{"formula": "c-In₂O₃", "case": "Ga_In–Mo_In center, charge +2, spin 1/2, on the In site with 6 O at a mean 2.19 Å and the In site with 6 O at a mean 2.19 Å, about C1 symmetry, nucleus: In with 6 O at 2.11 to 2.30 Å, 3.37 Å from the atom with the most spin", "xc": "PBEsol on HSE06 geometries", "¹¹⁵In nuclear quadrupole coupling constant [MHz]": 170, "local spin population from Voronoi analysis [electrons]": 0.014}